Simulation summary

Formula; Symmetry; Case; Theory; Result
HZO (HfZrO4); Cmmm, No. 65; platinum in an interstitial position (Pt_i); DD-RSH-CAM; "d_min(Pt–O), q = +4 1.97 Å; d_min(Pt–O), q = +2 1.98 Å; d_min(Pt–O), q = 0 1.97 Å; d_min(Pt–O), q = -2 2.28 Å; d_min(Pt–O), q = -4 2.26 Å"
B-Nb2O5; C2/c; Pt on Nb's site; DD-RSH-CAM; "d_min(Pt–O), q = -2 1.96 Å; Pt displacement from the ideal lattice site, charge state -2 0.21 Å; d_min(Pt–O), q = -3 1.97 Å; Pt displacement from the ideal lattice site, charge state -3 0.25 Å"